Simulation summary

formula	case	functional	remark	result
the reaction CCHCH(C)O* → CCHCHO* + C* on Ir(111)	-	harmonic transition-state theory on rev-vdW-DF2	this method missed its lab check on barriers	log10 of the forward rate constant in s⁻¹ at 200 °C 7.6; log10 of the forward rate constant in s⁻¹ at 300 °C 8.6; log10 of the forward rate constant in s⁻¹ at 400 °C 9.3; log10 of the reverse reaction rate per site in s⁻¹ at unit coverages and 300 °C 0.8
amorphous InGaZnO<sub>4</sub> with a low mass density of 5.53 g cm⁻³	In atom (bonded to 5 O at 2.10 to 2.28 Å), defect-free quenched configuration #5	LAK on r2SCAN geometries	such values missed their lab check, which had only other elements; a learned potential made the glass	¹¹⁵In NMR quadrupolar coupling parameter C_Q -185 MHz
benzotriazole adsorbed on Mo(110), with half a layer of O in threefold hollows (2×1)	undissociated, 0.89 molecules/nm²	r2SCAN+rVV10	-	E<sub>def</sub>,surf 0.26 eV; distortion energy of the adsorbate, E<sub>dist</sub>,ads 0.21 eV; interaction energy (E<sub>int</sub>) of the distorted fragments, adsorbate and surface -2.67 eV; non-local dispersion part of the adsorption energy -0.61 eV
atomic O adsorbed on Ru(0001), with a quarter layer of O in hcp hollows (2×2)	0.99 adsorbates per nm²	r2SCAN+rVV10	a bond of the surface opens	q<sub>ads</sub> (Bader, net) -0.90 e; adsorbate-induced work-function shift, Δφ 0.19 eV; absolute Hirshfeld spin moment of the adsorbate 0.00 μB
a-HfAl<sub>2</sub>O<sub>5</sub>	reaction Hf-O + HF → Hf-F + H-O of one molecule with one Hf-O bond, single 2.12 Å bond chosen for low E<sub>TS</sub>, 6 O around the attacked Hf, 2 Al and 1 Hf around the leaving O, whose other bonds make 100° and 106° with this one	r2SCAN+rVV10	this method missed its lab check on reaction energies; a learned potential made the glass; the search is unsure in glasses with a metal; the molecule falls apart with no barrier; the attacked bond doesn't fully break	product-state energy with the free molecule plus empty glass as the zero of energy (negative = more stable) -0.68 eV
TiN(111) ending in a complete oxygen layer at the would-be nitrogen sites, with every third O atom bonded to H	reaction O-H* + Hf(NMe2)4 → O-Hf(NMe2)3* + HNMe2 (Hf(NMe2)4 = tetrakis(dimethylamido)hafnium) at a full inhibitor layer of trimethoxy(propyl)silane (bound by Si(nPr)(OMe)3 + H* → SiC5H13O2* + CH4O; 1.8 per nm²), 1.62 nm² periodic slab, gas held at 10 Pa	transition-state theory on rev-vdW-DF2//r2SCAN+rVV10	not checked against measurements; an unconfirmed saddle; with estimated vibrations	Arrhenius E<sub>a</sub> of the reaction from the adsorbed state at 250 °C 2.72 eV; log10 of the first-order rate constant for reaction of the adsorbed species, in s⁻¹, at 250 °C -16.3; log10 of the fraction of impinging molecules that react at 250 °C -28.8
clean (110) facet of W	reaction TaCl5 → TaCl4* + Cl* at a full inhibitor layer of butanethiol (bound by BuSH → C4H9* + S* + ½ H2; 2.7 per nm²), less one molecule per cell,, 1.48 nm² periodic slab, gas held at 10 Pa	transition-state theory on rev-vdW-DF2//r2SCAN+rVV10	not checked against measurements; an unconfirmed saddle; the inhibitors move aside, over an unknown barrier; the product can fall back, so it assumes a further step that takes 1 s; with estimated vibrations	log10 of the site-normalised net rate (s⁻¹) at 250 °C, parallel reactions not considered -2.8; log10 of the site-normalised net rate (s⁻¹) at 400 °C, parallel reactions not considered -2.2; log10 of the site-normalised net rate (s⁻¹) at 550 °C, parallel reactions not considered -1.8
gaseous PFBr	name: bromofluorophosphorus	B2GP-PLYP-D3(BJ)//ωB97X-D3(BJ)	not checked against measurements	IE_v 8.77 eV; adiabatic ionization potential 8.60 eV; VEA 1.01 eV; adiabatic electron affinity EA_ad 1.26 eV; anion vertical electron detachment energy (VEDE) 1.44 eV
a shorted capacitor of polar (Pca21) Hf0.5Zr0.5O2 (111) between N-ended WN(0001) electrodes	6 cation planes thick, ordered alloy, NiAs-type WN strained to fit the film, abrupt single-domain model, polarization counted from cubic fluorite, planes counted from the interface that the polarization points away from	r2SCAN+rVV10	not checked against measurements; an electrode reconstructed	Bader charge averaged over the cations in cation plane 1 2.66 e; Bader charge averaged over the cations in cation plane 2 2.67 e; Bader charge averaged over the cations in cation plane 3 2.67 e; Bader charge averaged over the cations in cation plane 4 2.67 e; Bader charge averaged over the cations in cation plane 5 2.67 e; Bader charge averaged over the cations in cation plane 6 2.64 e
one N atom replacing one O atom in amorphous In-Ga oxide (In:Ga atomic ratio 2:1)	on a threefold-coordinated O site with Ga (1.85, 1.87 Å) and In (2.30 Å) neighbors in the pristine host	HSE06 (relaxed in HSE06)	a learned potential made the glass; not checked against measurements, and a related check on crystals missed; one site in one model; may include the glass's own relaxation; the glass itself moved as HSE06 relaxed it	donor ionization energy (+1/0) 0.66 eV; (0/-1) thermodynamic transition level below the conduction band edge 0.32 eV; (+1/-1) thermodynamic transition level above the valence band edge 1.84 eV; (+1/0) thermodynamic transition level above the valence band edge 1.67 eV; acceptor ionization energy (0/-1) 2.01 eV
α-cristobalite SiO<sub>2</sub>(101) with a single-silanol density of 4.9 nm⁻²	band of the scissor of NH2 bonded to Hf and N (one mode per cell) at the reacting site after the step O-HfCl3* + N2H4 → O-HfCl2(NHNH2)* + HCl (earlier: HfCl4 binds at O-H and loses Cl as HCl), A<sub>cell</sub> = 1.6 nm²	r2SCAN+rVV10	such values missed their lab check in r2SCAN+rVV10; the product may have lower forms	harmonic frequency 1631 1/cm; harmonic wavenumber after deuteration (H → D) 1200 1/cm
lanthanum-doped ZrO<sub>2</sub>, monoclinic P21/c polymorph, 12.5% cation-site substitution, 3.12% of O sites vacant as compensation	polar-phase (001) in-plane lattice, ε<sub>∥</sub> = +2%, this phase in its lowest-energy epitaxial orientation, single quasirandom Zr<sub>28</sub>La<sub>4</sub>O<sub>62</sub> supercell	DFT (r2SCAN)	not checked against measurements	calculated energy band gap (counting any defect levels) 4.07 eV